We ran HISS on a Ge vacancy near the interface of SiO2 on relaxed Si0.75Ge0.25(001) (7.9 angstroms inside the Si0.75Ge0.25 from interface 1, at a site with 1 Ge and 3 Si bonds) (remark: one site in one model; the same calculation in HSE06 missed its lab check) and found that its transition level above valence band of Si0.75Ge0.25 (+1/0) is 0.36 eV and its transition level above valence band of Si0.75Ge0.25 (0/-1) is 0.53 eV.